formula  symmetry  functional  remark  theoretical energy gap [eV]
Mg2SeS  R-3m  GW (G0W0@r2SCAN)  -  3.9
Bi4ZnO9  P2/c  HSE06  -  2.4
SrPd3B  Pm-3m  r2SCAN  -  0.0
Ca3(SeO3)2Cl2  #5  r2SCAN  -  4.5
Sr3NbO6  #14  HSE06  -  0.4
Rb2AgCuBr4Cl2  #139  HSE06  -  0.0
Na3Tm2SbTe6  #12  HSE06  4f levels left out  2.3
ScVP  #129  r2SCAN  -  0.0